tetragonal YPdSb2 in P4/nmm by r²SCAN -> interband ε2 (0.5 eV) 97, interband ε2 (0.75 eV) 48, interband ε2 (1 eV) 33, interband ε2 (1.25 eV) 24, interband ε2 (1.5 eV) 15, interband ε2 (2 eV) 9.2
monoclinic K2Fe2Cl7 in C2/m by r²SCAN+U+rVV10 -> electron mass (along a) 19 m_e
tetragonal La2ScPd2 in P4/mbm by r²SCAN -> nearest neighbours (Pd–Pd) 2.91 Å, nearest neighbours (La–Pd) 2.98 Å, nearest neighbours (Sc–Pd) 3.06 Å
rhombohedral Ca2Ir3O8 in R-3m by r²SCAN -> states at the Fermi level per eV per atom of its element (Ca 3d) 0.014, states at the Fermi level per eV per atom of its element (Ir 5d) 0.58, states at the Fermi level per eV per atom of its element (O 2p) 0.13
CdMnV2O7 in C2 by r²SCAN+U -> electron effective mass 3.30 electron masses
tetragonal Rh3ZnGa2 in P4/mmm by r²SCAN -> shear modulus 93.7 GPa, Young's modulus 245 GPa, Poisson ratio 0.30, density 10.6 g/cm³, hydrostatic bulk modulus 208 GPa, universal anisotropy index 0.05
rhombohedral ScAm(BO3)2 in R-3 by r²SCAN -> magnetic moment 0.60 μB per atom
La2MgNiO6 in C2/m by r²SCAN+U -> nearest neighbours (Ni–O) 1.87 Å, nearest neighbours (Mg–O) 2.02 Å, nearest neighbours (La–O) 2.44 Å